Q: What does HSEsol give for tetragonal MgCd₂ZnSe₄ (No. 111)?
A: The average volume per atom is 25.9 Å^3/atom.

Task: estimate the PBEsol result for Zr2NiGeSi (C2/m).
Answer: density of states within about 0.2 eV of the Fermi energy 0.586 states/eV per atom, modulus of rigidity (Hill average) 78.28 GPa, Hill Young's modulus EH 202.1 GPa, νH 0.290, longitudinal sound velocity vl (polycrystalline) 6.125 km/s and aggregate shear-wave velocity VS 3.328 km/s

Task: estimate the N12 result for orthorhombic Ca₂BiInS₅ (No. 36).
Answer: electron band mass 0.31 mₑ

Q: What does MACE-MPA-0 (machine-learned potential) give for monoclinic HgInAs (No. 12) (uniaxial strain ε = -1.2% along [001])?
A: The average volume per atom is 25.7 Å^3/atom.

Task: estimate the r2SCAN result for beta-ZnB₄O₇.
Answer: average volume per atom 7.6 Å^3/atom

Task: estimate the PBEsol result for tetragonal Ti₃Pd₄ (No. 139).
Answer: density of states within about 0.2 eV of the Fermi energy 0.955 states/eV per atom

Q: What does LDA give for hexagonal Nb₅Ge (No. 189)?
A: The density of states within about 0.2 eV of the Fermi energy is 0.953 states/eV per atom.

Q: What does PBEsol give for cubic Y₃Cr₅O₁₂ (No. 230)?
A: The magnetic moment per atom is 0.75 Bohr magnetons per atom.

Q: What does SevenNet-0 (machine-learned potential) give for hexagonal Ag₂UF₆ (No. 189)?
A: The formation energy is -2.45 eV atom⁻¹.

Q: What does PBEsol give for MnAl2 (P4/mmm)?
A: The compression modulus is 109 GPa.

Task: estimate the HSE06 result for monoclinic CoMnNi₄ (No. 6) (at the lattice parameters of CoPtNi₄).
Answer: calculated Eg 0.00 eV

Task: estimate the HSE06 result for tetragonal Au₂AlBSe₄ (No. 82).
Answer: average volume per atom 21.4 Å^3/atom

Task: estimate the GW (G₀W₀@r²SCAN) result for Be2Zn5S7 (R3m).
Answer: calculated Eg 3.96 eV

Q: What does WC give for tetragonal KLiZnTe₂ (No. 119)?
A: The lowest Γ-point phonon frequency excluding acoustic modes (imaginary reported as negative) is 70.34 cm-1.

Q: What does vdW-DF3-opt2 give for tetragonal ordered Mg₀.₅Zn₀.₅S (No. 115) (biaxially strained by -0.75% in the (001) plane)?
A: The average volume per atom is 21.0 Å^3/atom.

Q: What does MS-PBEl give for orthorhombic RhCu₂Al₄ (No. 65) (biaxially strained by +2% in the (001) plane)?
A: The density of states within about 0.2 eV of the Fermi energy is 0.238 states/eV per atom.

Q: What does MACE-MPA-0 (machine-learned potential) give for HfTiAg (P4/nmm)?
A: The compression modulus is 123 GPa.

Q: What does r2SCAN give for hexagonal Mn₃Co (No. 194) (P = 2 GPa)?
A: The elastic stiffness coefficient c33 is 609.3 GPa, the elastic stiffness coefficient c44 is 157.8 GPa, the νH is 0.282, the longitudinal sound velocity vl (polycrystalline) is 7.599 km/s, the aggregate shear-wave velocity VS is 4.187 km/s and the Debye temperature from elastic constants is 641.4 K.

Q: What does SevenNet-l3i5 (machine-learned potential) give for tetragonal In₂SnTe (No. 122)?
A: The modulus of rigidity (Hill average) is 5.82 GPa, the Hill Young's modulus EH is 16.44 GPa, the elastic stiffness coefficient c11 is 38.40 GPa, the elastic stiffness coefficient c12 is 28.73 GPa, the elastic stiffness coefficient c13 is 26.75 GPa and the elastic stiffness coefficient c33 is 36.25 GPa.

Q: What does r2SCAN give for orthorhombic Sc₄SiPS₂ (No. 66) (remark: doubtful: it includes the strain energy of another functional's geometry)?
A: The total energy with respect to the I4̄m2-ordered phase is 1.879 meV atom⁻¹.

Task: estimate the r²SCAN-L result for rhombohedral TiIn₂AlO₆ (No. 146) (biaxially strained by -1% in the (0001) plane).
Answer: magnetic moment per atom 0.09 Bohr magnetons per atom

Q: What does r2SCAN give for trigonal BaLuP₂O₈ (No. 164) (biaxially strained by +2% in the (0001) plane)?
A: The lattice constant a is 5.464 Å, the unit-cell parameter c is 7.440 Å, the calculated density is 4.336 g/cm³, the mean nearest-neighbor separation is 1.704 Å, the min. Lu–1NN distance is 2.187 Å and the longest center-to-vertex distance in the Lu coordination polyhedron is 2.187 Å.

Q: What does MS2 give for trigonal BiGaTeO₆ (No. 149)?
A: The electron band mass is 0.44 mₑ.

Task: estimate the MACE-MPA-0 (machine-learned potential) result for trigonal CsMnFeCl₆ (No. 149) (remark: not the ground state).
Answer: lowest Γ-point phonon frequency excluding acoustic modes (imaginary reported as negative) 37.96 cm-1

Task: estimate the PBEsol result for hexagonal TiMo₂TaTe₈ (No. 187).
Answer: density of states within about 0.4 eV of the Fermi energy 0.438 states/eV per atom

Q: What does PBEsol+DMFT give for MnGa2Al6 (P-62c)?
A: The largest local d moment surviving at long times in the paramagnet is 0.587 Bohr magnetons, the largest instantaneous d-electron local moment is 2.060 Bohr magnetons and the quasiparticle mass renormalisation is 1.548.

Q: What does PBEsol give for hexagonal Mn₄HgGaC₂ (No. 187) (spin polarization neglected)?
A: The average volume per atom is 11.3 Å^3/atom.

Q: What does MACE-MPA-0 (machine-learned potential) give for tetragonal CsAgBr₂Cl (No. 139)?
A: The elastic stiffness coefficient c11 is 29.96 GPa, the elastic stiffness coefficient c12 is 18.45 GPa, the elastic stiffness coefficient c13 is 4.12 GPa, the elastic stiffness coefficient c33 is 25.87 GPa and the elastic stiffness coefficient c44 is 5.47 GPa.

Q: What does PBEsol give for VFe2Sn3 (Cmmm)?
A: The density of states within about 0.2 eV of the Fermi energy is 0.862 states/eV per atom, the spin polarisation of the electronic states near the Fermi level is 30.77 % and the maximum atom-resolved spin moment is 1.825 Bohr magnetons.

Task: estimate the r2SCAN result for orthorhombic Ti₅Al (No. 65) (biaxially strained by -1.6% in the (001) plane).
Answer: strain energy Es 4.934 meV atom⁻¹ and average in-plane stress (σxx + σyy)/2 (tensile > 0) -2.528 GPa

Q: What does PBEsol give for cubic Zr₂Ru₆C (No. 225) (remark: doubtful: two programs disagree under PBEsol)?
A: The n(589 nm) is 3.690 and the optical extinction coefficient at a wavelength of 589 nm is 2.540.

Task: estimate the rigid-ion Morse (force field) result for trigonal ordered Mg₀.₅Zn₀.₅O (No. 156) (uniaxial strain ε = +1.5% along [112̄0]).
Answer: strain energy Es 0.721 meV atom⁻¹ and uniaxial stress σ (positive in tension) 1.266 GPa